First-principles data

| Formula | Symmetry | System | Theory | Density of states within about 0.4 eV of the Fermi level [states/eV per atom] |
|---|---|---|---|---|
| Nb2CSb | R-3m | neutral Sb vacancy, 28-atom cell | LDA | 0.692 |
| Nb13Au3 | Pmmm | neutral Nb vacancy (site 4 of 6), 32-atom cell | HSE06 | 0.805 |
| Nb$_{3}$WSe$_{8}$ | - | neutral W-on-Nb antisite (site 3 of 3) in a sheet, 36-atom supercell | rev-vdW-DF2 | 0.550 |
| 4Hb-tantalum(IV) selenide | - | Au incorporated on the Ta sublattice (site 1 of 2), with 25% gold | rVV10 | 0.694 |